Relaxed structures from a DFT study of a free-standing 0.83 nm diameter [100] nanowire of Nb3Al (Pm-3n); 16 atoms per repeat

They can include metastable forms, forms that only their symmetry keeps from distorting, and reference structures, such as a clean host or a free molecule. Many lattices were held, and may come from another functional.

A wire (4 Al and 12 Nb atoms), relaxed in PBEsol:
16
Lattice="5.2049 0 0 0 18.5 0 0 -9.25 16.0215" pbc="T F F"
Al 2.602 5.259 5.016
Nb 1.378 2.816 5.145
Nb 3.827 2.816 5.145
Nb 0 5.053 6.03
Al 0 7.62 7.378
Al 0 2.578 7.48
Nb 2.602 3.964 7.498
Nb 2.602 1.48 7.623
Nb 2.602 6.605 7.583
Nb 0 5.137 8.672
Nb 1.225 7.49 9.82
Nb 3.98 7.49 9.82
Nb 1.301 2.761 9.874
Nb 3.904 2.761 9.874
Al 2.602 5.156 10.058
Nb 0 5.013 11.156

A wire (4 Al and 12 Nb atoms, net moment 3.3 μB), relaxed in r2SCAN:
16
Lattice="5.2049 0 0 0 18.5 0 0 -9.25 16.0215" pbc="T F F"
Al 2.602 5.262 4.973
Nb 1.366 2.817 5.118
Nb 3.839 2.817 5.118
Nb 0 5.076 6.001
Al 0 7.663 7.374
Al 0 2.593 7.487
Nb 2.602 3.942 7.478
Nb 2.602 6.635 7.56
Nb 2.602 1.443 7.672
Nb 0 5.157 8.694
Nb 1.236 7.518 9.82
Nb 3.969 7.518 9.82
Nb 1.301 2.724 9.911
Nb 3.904 2.724 9.911
Al 2.602 5.149 10.043
Nb 0 4.963 11.192

A wire (4 Al and 12 Nb atoms, net moment 0.1 μB), relaxed in r2SCAN:
16
Lattice="5.2049 0 0 0 18.5 0 0 -9.25 16.0215" pbc="T F F"
Al 2.602 5.273 4.974
Nb 1.375 2.824 5.112
Nb 3.83 2.824 5.112
Nb 0 5.073 6.003
Al 0 7.662 7.364
Al 0 2.591 7.481
Nb 2.602 3.939 7.481
Nb 2.602 6.633 7.563
Nb 2.602 1.442 7.696
Nb 0 5.155 8.696
Nb 1.227 7.524 9.812
Nb 3.978 7.524 9.812
Nb 1.301 2.722 9.913
Nb 3.904 2.722 9.913
Al 2.602 5.154 10.045
Nb 0 4.939 11.194
